First-principles data

compound  symmetry  experiment  method  remark  calculated band gap [eV]
La3Zn3Ge2SbO14  P321  -  hybrid DFT (HSE06)  -  4.8
thallous chloride  Pm$\bar{3}$m, cubic  band gap 3.2 eV (cubic)  an optimally tuned hybrid with spin-orbit coupling  -  2.9
Tb$_{3}$HO$_{4}$  P$\bar{6}$m2, hexagonal  -  DFT (r2SCAN)  4f levels left out  3.9
SnSrS$_{2}$  Cc, monoclinic  -  rev-vdW-DF2  -  0.8